Simulation summary

crystal	space group	system	method	remark	isotropic ²⁷Al HFCC [MHz]	²⁷Al anisotropic hyperfine constant b (A∥ = a + 2b) [MHz]
2H-aluminum nitride	-	substitutional Ni on the Al site, charge +1, spin 1, about C3v symmetry, nucleus: Al with 4 N at 1.88 to 1.90 Å, 3.14 Å from the atom with the most spin, mean of 6 alike	HSE06	may be spin-contaminated; the isotropic part lacks core polarization	2.14	1.00
α-aluminum oxide	R-3c	complex of substitutional Y on the Al site and interstitial O, charge -1, spin 1/2, about C1 symmetry, nucleus: Al with 7 O at 1.85 to 2.13 Å, 2.0 Å from the atom with the most spin	PBEsol on HSE06 geometries	this charge is never the stable one; the isotropic part lacks core polarization	-20.5	-1.05